Calculated properties

DD-PBE0 on HSE06 geometries predicts that Si on Ga's site next to Si on Ga's site in zinc-blende GaP (space group F-43m) (charge +1, spin 1/2, about C2v symmetry, nucleus: Ga with 4 P at 2.35 to 2.37 Å, 7.66 Å from the atom with the most spin, mean of 2 alike) (remark: rough, as it's sensitive to the k-mesh; the isotropic part lacks core polarization) has a ⁶⁹Ga isotropic hyperfine coupling of 91.8 MHz and a b(⁶⁹Ga) (axial hf term, A∥ = a + 2b) of 2.56 MHz. r²SCAN+rVV10 gives the band of the O-H stretch of weakly hydrogen-bonded OH bonded to Si (one mode per cell) at the reacting site before the step O-Ru(C5H5)* + H2O + H2O → O-Ru(OH)* + CpH + H2O (earlier: RuCp2 binds at O-H and loses Cp as CpH) on (101) surface of α-cristobalite SiO2 with 4.9 Q³ silanols/nm² (simulation cell of 1.6 nm²) a mean internuclear distance r of the bonds taking part in the stretch of 0.969 Å, a longitudinal Cartesian force constant between the bonded atoms of 46.7 eV/Å² and a H-bond length d(H···O) of 2.30 Å. HSE06 gives V_O + 2 F near the a-HfO2/a-SiO2 interface (distance from interface 1 into the amorphous SiO2: 0.8 Å) (remark: one site in one model) a total spin magnetic moment (q = 0) of 0.00 μ_B. rev-vdW-DF2//r²SCAN+rVV10 predicts that the reaction Ni(CO)4 → Ni(CO)3* + CO (neutral ligand's displacement) on β-phase Si3N4(0001) with surface group densities of 6.0 nm⁻² (NH2) and 6.0 nm⁻² (NH) (surface supercell of 1.50 nm²) (remark: not checked against measurements) has an activation barrier relative to the adsorbed state of 1.09 eV, an apparent activation energy (TS relative to the separated reactants) of 0.77 eV, a reverse barrier from the adsorbed products of 0.34 eV and an energetic span δE, max(Ej − Ei) with state j after state i, desorption included of 1.09 eV. r²SCAN+rVV10 predicts that a surface Hf atom (bonded to 5 O and N, and to O of the adsorbate; 1.2 Å below the adsorbate-free surface's top heavy atom) beside reacted hexafluoroacetylacetone (enol) (split into C5HF6O2 (on Hf) and H (on O)) on aminated m-HfO2(001) surface with bridging NH2 and bridging OH coverages of 3.8 and 3.8 nm⁻², respectively (coverage 0.95 × 10¹⁴ cm⁻²) (remark: the surface is metastable, as it has a lower form; other products may be lower) has a length of the shortest hafnium–oxygen bond of 2.07 Å, a max. Hf-O bond distance of 2.26 Å, a d_Hf-N of 2.21 Å and a r(Hf_surf–O_ads) of 2.28 Å. PBEsol gives an ordered alloy with Pt on 1 of 16 W sites in W (space group Im-3m) (neutral W15Pt cell of symmetry Pm-3m, in tension along [100], other stresses relaxed) (remark: not checked against measurements; earlier instabilities weren't tested) an ideal tensile strength (ITS, first local maximum in true stress) of 20.6 GPa, an ε_eng at peak tensile stress of 12.5 % and a relative change in theoretical tensile strength σth vs. the pure host of -31.1 %. r²SCAN+rVV10 predicts that a C atom (in C11H24HfN3; bonded to H, 2 C and Hf; one of 5 alike) of reacted HfCp(NMe2)3 (turned into C11H24HfN3 (with H from the slab, on O)) on (2×1)-reconstructed Ge(100) surface with one Ge–OH and one Ge–H per dimer, all Ge–OH on the same side of the row (coverage 0.78 × 10¹⁴ cm⁻²) (remark: other products may be lower) has a d_C-H of 1.08 Å, a shortest C–C bond of 1.41 Å, a max. C-C bond distance of 1.42 Å, a d_C-Hf of 2.53 Å and a z − z(top heavy atom of the adsorbate-free surface) of 2.4 Å. rev-vdW-DF2 predicts that the reaction Rh(MeCp)(chd)* → Rh(cyclo[C(CH2)CHCHCHCH])(chd)* + H* on Rh(100) (chd: 1,3-cyclohexadiene) (remark: this method missed its lab check; an adsorbed state has a lower form, perhaps behind a barrier) has an intrinsic activation energy of the surface step, from the adsorbed reactant of 0.34 eV. r²SCAN predicts that (113) twin-boundary diffusion of interstitial O in C54 TiSi2 (cell setting with a < b < c) (remark: not checked against measurements) has a defect segregation energy with respect to bulk TiSi2 (negative = bound) of -2.11 eV. optB88-vdW//rev-vdW-DF2 gives the reaction MoCl4* → MoCl3* + Cl* on Mo(321) precovered with 5.4 Al per nm² (1.11 nm² cell) (remark: the same calculation in rev-vdW-DF2 missed its lab check on clean surfaces' barriers; it may split as it lands) an intrinsic activation energy of the surface step, from the adsorbed reactant of 0.11 eV. HISS + one-dimensional multiphonon theory with HSE06 coupling predicts that a nearest-neighbor v_Ga–Mg_Ga pair in beta-gallia (on Ga bonded to 4 O at 1.84 Å on average and Ga bonded to 6 O at 2.00 Å on average, magnetization 2 μB per cell at charge -2 and 1 μB per cell at charge -3, not the lowest-energy form at charge -3) (remark: the pair isn't bound at some charges; its two charges lie on unlike sites; such values missed their lab check badly, and real capture can be far faster) has a σn (direct multiphonon, 300 K, q = -2) of 7.1e-20 cm². r²SCAN ΔSCF predicts that an In atom (neighbours O at 2.08, 2.12, 2.18, 2.23 and 2.62 Å; H at 1.84 Å; nearest metal In at 2.96 Å; 1.84 Å from the defect) at an O vacancy holding one H (charge +1; as H on metal; the missing O was bonded to 3 In; nearest metals In at 2.1 Å, In at 2.2 Å, In at 2.9 Å, In at 3.7 Å and In at 3.7 Å) in amorphous In-Ga-Zn oxide (In:Ga:Zn = 4:1:1) (remark: not checked against measurements; a learned potential made the glass; without the cell's charged background, about 0.2 eV higher per unit of positive charge) has an In 3d chemical shift in binding energy, referenced to the average of all In sites in the defect-free film of 0.06 eV. harmonic transition-state theory on RPBE//rev-vdW-DF2 predicts that the H-loss step SiH3N(CH3)2* → SiH2N(CH3)2* + H* on the ScSi(010) slab (Sc/Si-terminated, bulk cell edges c < a < b) (remark: no saddle, as the path falls straight to the products) has a log10 kf(200 °C) in s⁻¹ of 13.0, a log10 kf(300 °C) in s⁻¹ of 13.1, a log10 kf(400 °C) in s⁻¹ of 13.1, a log10 of the reverse rate constant in s⁻¹ at 300 °C, per site at unit coverages of 8.4 and a log10 of the reaction probability per gas-surface collision at 300 °C of -0.6. HSE06 predicts that a nearest-neighbor In_Sn–Ga_Sn pair in rutile stannic oxide (space group P42/mnm) (most favourable atomic arrangement for each defect charge) (remark: the supercell may bias an open shell's anisotropy; not checked against measurements) has a lowest principal elastic dipole moment at charge -1 and EF = Ev (positive sign: defect expands the lattice) of -1.4 eV, an intermediate principal value of the elastic dipole tensor (positive = expansive) for charge state -1, Fermi level at the VBM of 0.0 eV and a P_max(q = -1, EF = E_VBM), largest eigenvalue of the elastic dipole tensor (positive = expansion) of 5.4 eV. PBEsol ΔSCF on r²SCAN geometries predicts that a nearest-neighbor Zr_Al–C_N pair in 2H-aluminium nitride (charge 0, atom: C with 3 Al at 1.92 Å and 1 Zr at 2.04 Å, part of the defect) (remark: such values missed their lab check) has a ΔEB(C 1s) relative to C_N (q = -1) of 0.96 eV. PBEsol ΔSCF on r²SCAN+rVV10 geometries predicts that an N atom (bonded to 2 C and Hf; one of 2 alike) of intact adsorbed Hf(NMe2)4 on bare InP(110) (coverage 0.68 per nm²) (remark: not checked against measurements) has a core-level shift (CLS) of N 1s referenced to the N atom with 2 C and one Hf as nearest neighbors in an isolated Hf(NMe2)4 molecule of -0.05 eV.